* reaction Cu(CF2C(O)CHC(CF3)O)(hfac)* → Cu(CF2C(O)CHC(CF3)O)* + hfac* on Al/Cu-terminated η2-CuAl(001) (axes b < c < a), hfac: hexafluoroacetylacetonate: harmonic transition-state theory on optB88-vdW//rev-vdW-DF2 (remark: the same calculation in rev-vdW-DF2 missed its lab check on barriers; only an estimate, as no saddle converged; further bonds break past the saddle) log10 kf(200 °C) in s⁻¹ 9.2, log10 kf(300 °C) in s⁻¹ 9.8, log10 kf(400 °C) in s⁻¹ 10.3, base-10 logarithm of the per-site reverse rate constant in s⁻¹ at 300 °C and unit coverages 4.1
* pristine Ru(0001), band of the C-H stretch of CH3 bonded to N (the 4th highest in wavenumber of 4 such; one mode per cell) at the reacting site after the step Ti(NMe2)4 → Ti(NMe2)3* + NMe2*, slab model with a cell area of 1.0 nm²: DFT-PBEsol (remark: such values missed their lab check in r2SCAN+rVV10; the product may have lower forms) ω_harm 2639 cm-1
* amorphous In-Ga oxide (In:Ga = 2:1), In atom (bonded to 5 O; to 6 O without the defect; 3.51 Å from the defect) at interstitial H (charge -1; as a hydroxyl; nearest metals In at 2.5 Å, In at 2.6 Å, In at 2.7 Å, Ga at 2.8 Å and Ga at 3.1 Å): DFT-r2SCAN (remark: not checked against measurements; a learned potential made the glass; metals trap two of the electrons, and in HSE06 such forms are almost never as stable as charge +1; includes a lasting rearrangement of the glass; without the cell's charged background, about 0.2 eV higher per unit of positive charge; with the core hole its sign may differ) initial-state In 1s core-level binding energy shift relative to the In average in the defect-free film 0.17 eV, defect-induced initial-state shift in the In 1s binding energy of the same atom 0.39 eV
* transition state of the gas-phase reaction CoCp2 + Si(NH2)4 → Co(NH2)Cp + Si(NH2)3(cyclo[CHCHCHCHCH]), doublet path; second reactant: a molecular model of an amino group; surface modeled: silicon nitride: ωB97X-D3(BJ) (remark: another of the model's groups binds in the highest saddle, which may lie too low) length of the breaking Co–C bond 3.08 Å, Co-C Mayer bond order (breaking bond) 0.06, length of the breaking Si–N bond 1.80 Å, Si-N Mayer bond order (breaking bond) 0.92, r(Co–N) for the bond being formed 1.99 Å, Mayer bond order of the forming Co-N bond 0.56
* Si, interstitial chlorine atom adjacent to an antimony substitutional, most stable geometry for each charge state: DFT-HSE06 P_min (q = 0), lowest principal value of the elastic dipole tensor Pij (P > 0 for expansion) 11.4 eV, middle principal value of the elastic dipole tensor Pij at q = 0 (positive = expands the crystal) 12.7 eV, maximum eigenvalue of the elastic dipole tensor Pij for q = 0 (positive = expansive) 29.3 eV
* amorphous indium zinc oxide with an atomic In:Zn ratio of 1:3, Zn atom (bonded to 4 O; 2.54 Å from the defect) at interstitial H (charge +1; as a hydroxyl; nearest metals Zn at 2.3 Å, Zn at 2.5 Å, In at 2.6 Å, In at 2.9 Å and Zn at 2.9 Å): DFT-r2SCAN (remark: not checked against measurements; a learned potential made the glass; includes a lasting rearrangement of the glass; without the cell's charged background, about 0.2 eV higher per unit of positive charge; with the core hole its sign may differ) initial-state Zn 1s core-level binding energy shift relative to the Zn average in the defect-free film -0.18 eV, defect-induced initial-state shift in the Zn 1s binding energy of the same atom 0.13 eV
* o-HfO₂ [Pca2₁, no. 29], oxygen vacancy adjacent to carbon replacing oxygen, charge +3, spin 1/2, on the O site with 3 Hf at a mean 2.10 Å and the O site with 4 Hf at a mean 2.18 Å, about C1 symmetry, nucleus: Hf with 7 O at 2.03 to 2.26 Å, 4.72 Å from the atom with the most spin: r²SCAN on HSE06 geometries (remark: the electron may be partly the host's own; the isotropic part lacks core polarization) isotropic hyperfine coupling constant of ¹⁷⁷Hf 14.6 MHz, axial part (A∥ − A_iso)/2 of the ¹⁷⁷Hf hyperfine tensor 0.75 MHz
* gaseous Zn(OtBu)2, name: bis(tert-butoxo)zinc: G0W0@ωB97X-D3(BJ)//ωB97X-D3(BJ) (remark: not checked against measurements) electron binding energy of occupied level 8, numbered downward from the highest with degenerate levels taken together 14.0 eV, electron binding energy of occupied level 9, numbered downward from the highest with degenerate levels taken together 14.1 eV, electron binding energy of occupied level 10, numbered downward from the highest with degenerate levels taken together 15.2 eV, electron binding energy of occupied level 11, numbered downward from the highest with degenerate levels taken together 15.3 eV, electron binding energy of occupied level 12, numbered downward from the highest with degenerate levels taken together 15.4 eV, electron binding energy of occupied level 13, numbered downward from the highest with degenerate levels taken together 15.6 eV
* SiHI₂ adsorbed on the Ni/Si-terminated (111) surface of NiSi precovered with 0.6 iPr-dad per nm², 1.54 nm² cell, iPr-dad: 1,4-diisopropyl-1,4-diazabutadiene: optB88-vdW//rev-vdW-DF2 (remark: the same calculation in rev-vdW-DF2 missed its lab check on clean surfaces; an adsorbed state may be short-lived; the clean surface's cell may differ in width) shift in adsorption energy vs. the clean surface (positive if weaker) -0.11 eV
* Si vacancy with 4 added H atoms near the HfO₂/Si(001) interface, 3.1 Å deep in Si, interface 1, top HfO₂/Si(001) interface: DFT-HSE06 (remark: one site in one model; includes a wider rearrangement of the stack; the carrier is trapped on other atoms nearby; its depth differs with its charge; not checked against measurements) E_bind(4 H) referenced to free atoms, positive for binding, q = +1 for both initial and final states 11.24 eV
* alpha-cristobalite SiO₂ (101) surface carrying 4.9 × 10¹⁴ single silanols/cm², band of the Al-O stretch of OH bonded to Al (one mode per cell) at the reacting site after the step Al-O-H* + HfCl4 → Al-O-HfCl3* + HCl (earlier: AlMe3 monomer binds at O-H and loses Me as CH4, then H2O replaces the grafted group's Me with OH, releasing CH4 (twice)), slab model with a cell area of 1.6 nm²: r²SCAN+rVV10 (remark: not checked against measurements; the product may have lower forms; less sure, as it couples to atoms that were held) IR intensity per cell with the field normal to the surface 33 km/mol
* Si vacancy with N in place of C beside it near the interface of SiO2 on the polar faces of 4H-SiC, 3.2 Å deep in 4H-SiC, interface 1, Si-face (0001) 4H-SiC/SiO₂: DFT-HSE06 (remark: one site in one model; this method missed its lab check) -1/-2 CTL referenced to the 4H-SiC VBM 2.12 eV, -2/-3 CTL referenced to the 4H-SiC VBM 2.77 eV
* dissociation of adsorbed N₂H₄ into 2 adsorbed NH₂ on Mo(321) with 12.6 preadsorbed NH per nm², periodic surface cell of 1.11 square nanometres: harmonic transition-state theory on RPBE//rev-vdW-DF2 (remark: the barrier may be too high, as the path starts above the reactants' lowest state) log10 kf(200 °C) in s⁻¹ 6.9, log10 kf(300 °C) in s⁻¹ 7.9, log10 kf(400 °C) in s⁻¹ 8.6, base-10 logarithm of the per-site reverse rate constant in s⁻¹ at 300 °C and unit coverages -25.2
* Ge(111) with one H bonded to every outermost Ge atom, etch step (*Ge)GeCl3 + Cl(g) → *Ge• + GeCl4(g) (Cl• breaking the last Ge-Ge back bond), in-plane supercell area: 1.25 nm2: r²SCAN+rVV10 (remark: its electronic state is in doubt; the saddle covers only a later part of the step; without the halogen atom's spin-orbit coupling) difference in zero-point vibrational energy between the transition state and the separated reactants 0.02 eV
* cubic RhAl [Pm3̄m, no. 221], dissolved Co, rich limits from the elemental reference phases or the onset of spontaneous vacancy formation, neglecting secondary compound phases: PBEsol on r²SCAN geometries (remark: the same calculation in r2SCAN missed its lab check) equilibrium activation energy Q for diffusion via Al vacancies in the Rh-rich limit, measured from its lowest-energy site 2.82 eV, equilibrium activation energy for diffusion by the Al vacancy mechanism, relative to its most stable site (Al-rich limit) 7.69 eV
* reaction Ni(acac)2* + H* → Ni(acac)* + Hacac* on Al/Ni-terminated NiAl(110) precovered with 11.0 H per nm², 1.64 nm² cell, Hacac: acetylacetone (enol), acac: acetylacetonate: r²SCAN+rVV10//rev-vdW-DF2 (remark: the same calculation in rev-vdW-DF2 missed its lab check on clean surfaces' barriers; a lower path, on which other bonds change too, may exist; only an estimate, as no saddle converged; the clean surface's cell may differ in width; the clean surface's value is doubtful; it binds differently on the clean surface) transition-state energy relative to that on the clean surface, both referenced to the gas phase 0.30 eV
* hexagonal NbN [P6̄m2, no. 187], rhenium diffusing by the vacancy mechanism, Nb-site substitutional–vacancy pair, vacancy also on the Nb site: DFT-r2SCAN q_Bader(Re) at the transition state 1.17 e, μ(Re) at the transition state 0.04 Bohr magnetons, saddle-point relaxation volume -4.0 Å³, minimum Re-N distance at the transition state 2.10 Å
* a-Si₃N₄ whose surface holds 4.3 F and 4.3 NH per nm², surface Si atom (bonded to 4 N, and to N of the adsorbate; 1.5 Å below the adsorbate-free surface's top heavy atom) beside intact adsorbed aniline, θ = 0.86 nm⁻²: r²SCAN+rVV10 (remark: one small patch, and a learned potential made the glass; the surface is metastable, as it has a lower form) minimum Si–N bond length 1.74 Å, longest Si-N bond distance 1.86 Å, substrate–adsorbate bond distance d(Si–N) 2.12 Å
* Ir [Fm-3m], (13 11 -1) surface, unreconstructed, vicinal to (110): RPBE on rescaled PBEsol geometries (remark: not checked against measurements) workfunction 4.8 eV
* 4H-SiC, gallium replacing silicon adjacent to a carbon antisite on the silicon site, 4H polytype, charge 0, spin 1/2, on the hexagonal site of Si and the quasi-cubic site of Si, about Cs symmetry, nucleus: Si with 4 C at 1.87 to 1.93 Å, 1.93 Å from the atom with the most spin, mean of 2 alike: PBEsol on HSE06 geometries N↑ − N↓ in the atom's Voronoi cell 0.008 electrons
* a-SiO₂ on a-InGaZnO₄ (model 2), Si atom (bonded to 4 O at 1.59 to 1.68 Å; 2.3 Å from the defect's centre; 2.5 Å into the amorphous SiO2 from the interface) at interstitial H (charge +1; 2.8 Å into the amorphous SiO2 from the interface) in a stack: r²SCAN ΔSCF on HSE06 geometries (remark: atoms' shifts narrowly missed their lab check; one small model of the interface; the frozen core made Si's shifts 12% too large in test molecules) Si 2p core-level shift (CLS) referenced to the same atom in the defect-free cell 1.51 eV
* monoclinic ZrO2 [P21/c], Pt on Zr's site, charge +1, spin 1/2, about C1 symmetry, nucleus: Zr with 7 O at 2.04 to 2.34 Å, 2.34 Å from the atom with the most spin: r²SCAN on HSE06 geometries N↑ − N↓ in the atom's Voronoi cell -0.006 electrons
* TiC [Fm-3m], Pd migration by the vacancy mechanism, on C's site, paired with a vacancy of C: PBEsol on r²SCAN geometries (remark: not checked against measurements) solute–vacancy binding energy (positive = attractive) 0.16 eV
* InP, iron replacing indium, most stable geometry for each charge state: DD-r²SCAN triply degenerate eigenvalue of the elastic dipole tensor (q = -1, EF = Ev, > 0 for dilatation of the crystal) -5.2 eV